* Ca₂CuSi [Amm2]: r2SCAN electronic DOS in a window of about ±0.2 eV centered on the Fermi energy 0.482 states/eV per atom, Fermi velocity averaged over the Fermi surface 4.095 10⁵ m/s, orientationally averaged unscreened plasma frequency 3.228 eV, (ρλ)_avg over directions 23.03 10⁻¹⁶ Ω m²
* BaScSn [P4/nmm]: HSE06 (remark: without LO-TO splitting) highest optical phonon frequency at Γ 209 cm⁻¹